First-principles data

Q: What does DFT (LDA) give for Al-doped m-HfO2 (space group P21/c), 6.25 cat.% Al, with 1.56% compensating and 3.12% uncompensated vacancies on the O sites (fully relaxed, single Hf30Al2O61 SQS) (remark: not checked against measurements)?
A: The shortest cell edge in the pseudocubic setting is 5.043 Å, the intermediate axis length of the pseudocubic unit cell is 5.100 Å and the pseudocubic long-axis length is 5.196 Å.